Q: What does r2SCAN+rVV10 give for ZnSnP2 in Pmc21?
A: The calculated E_gap is 1.0 eV.
In the lab, ZnSnP2 (I-42d) shows a band gap of 1.45 eV (298 K).

Task: estimate the r2SCAN+rVV10 result for Ge5Sb2Te8 in P-3m1.
Answer: bulk modulus 41 GPa

Q: What does r2SCAN+rVV10 give for a (0001) slab of ordered Ta0.25Nb0.75S2 in P-6m2?
A: The E_surf is 0.2 J/m².

Task: estimate the r²SCAN result for a (010) slab of TlCuTiS3 in Cmcm.
Answer: electron work function 3.9 eV

Task: estimate the r²SCAN result for YZr2B6 in P6/mmm.
Answer: net magnetic moment μ 0.0 Bohr magnetons per atom

Q: What does r2SCANh give for ordered KTa0.25Nb0.75O2F2 in P2/c?
A: The calculated E_gap is 3.8 eV.

Task: estimate the r²SCAN result for TiV7 in Im-3m.
Answer: net magnetic moment μ 0.0 Bohr magnetons per atom

Q: What does r²SCAN give for Cs2Rb4O in I41/acd?
A: The volume is 69 A^3/atom.